compound  case  functional  remark  Eb (positive if bound) vs. interstitial H 5.0 Å into amorphous InGaZnO4, EF at mid-gap of amorphous InGaZnO4 [eV]
oxygen-vacancy–hydrogen complex near the amorphous SiO2/amorphous InGaZnO4 interface (model no. 2)  1.2 Å into the amorphous InGaZnO4 from interface 1  r2SCAN meta-GGA  one site in one model; the defect moves or rebonds away from this site; a nearby site is lower; a lower structure may be missing; the passivant doesn't stay bonded at the defect; binding against interstitial H probably comes from the glass's unlike sites, not an attraction; an unsure charge correction; its depth differs with its charge; not checked against measurements  1.61